Simulation summary

Formula, Case, Method, Remark, Transition level above valence band (+3/+1) [eV]
additional gold atom in the amorphous La₂O₃ matrix, mean over cells' lowest sites, r²SCAN+rVV10 on r²SCAN geometries, "not checked against measurements; a learned potential made the glass; a charge between them is left out, as it didn't stay on the guest", 0.57